As6 Cr1 Ni1 P2 in P-31c, #163 / DFT (PBE) / largest local magnetic moment (spin contribution) 0.000 μ_B